Calculated properties

| compound | symmetry | system | functional | remark | E_vac − E_CBM [eV] |
|---|---|---|---|---|---|
| Ga3B2P3Sb2 | No. 160 | (11-20) face, 7.5 Å thick film | HSE | - | 4.03 |
| Ge2PtS2Te2 | - | atomically thin sheet | HSE | - | 4.80 |
| CrSeI | No. 59 | atomically thin sheet, 2 layers thick | r2SCAN+rVV10 | - | 5.34 |
| Th2S2SeH2 | - | atomically thin sheet | r2SCAN+D4 | - | 4.38 |
| MgCd2Zn2Se5 | R3m | (11-20) surface, 6.2 Å film | HSE03 | - | 3.65 |
| MoZnInF6 | P312 | (11-20) surface, 5.5 Å film | HSE | - | 2.75 |
| Sn2S3Se | No. 12 | atomically thin sheet, 2 layers thick | TASK | - | 4.85 |
| Pb2TaRuO6 (lead tantalum ruthenium oxide) | No. 148 | (11-20) face, 8.5 Å thick film | HSE | - | 3.80 |
| magnesium telluride | No. 166 | atomically thin sheet, 1L | HSE12 | - | 2.68 |
| BaSr2CrF8 (barium strontium chromium fluoride) | No. 2 | (110) face, 3.5 Å thick film | r2SCAN+rVV10 | - | 2.12 |
| Sr2SnO2S2 | No. 12 | (010) face, 7.6 Å thick film | r2SCAN+D3(BJ) | - | 2.39 |
| Cd2Zn3S5 (cadmium zinc sulfide) | No. 5 | (100) face, 13.2 Å thick film | GGA-PBEsol | - | 4.50 |
| Sb4S2SeTe3 | No. 8 | atomically thin sheet, 2 layers thick | LDA | doubtful | 5.94 |
| SrCa5O6 | C2/m | (010) surface, 15.4 Å film | GGA-PBEsol | - | 1.39 |
| Hf2TiS4Se2 | No. 12 | atomically thin sheet, 1L | r2SCAN+D3(BJ) | - | 5.48 |
| HgTl4S2 (mercury thallium sulfide) | No. 2 | (100) face, 11.6 Å thick film | GGA-PBEsol | - | 3.41 |